Calculated properties

HSE predicts that a Si₂Ge≡Si• defect at the SiO2/Si0.75Ge0.25(110) interface, Si0.75Ge0.25 pseudomorphic to Si (within Si0.75Ge0.25, 0.9 Å from interface no. 2) (remark: one site in one model; one charge is only metastable; this method failed its lab check on Si and SiC) has an ε_vert(+1→0) − E_VBM(Si0.75Ge0.25) of 0.15 eV, an E_rel (q: +1 → 0, after the vertical transition) of 0.19 eV, an ε_vert(0→+1) − E_VBM(Si0.75Ge0.25) of -0.24 eV, an E_rel (q: 0 → +1, after the vertical transition) of 0.21 eV and a configuration-coordinate difference ΔQ between the +1 and 0 charge states of 2.0 amu^½ Å.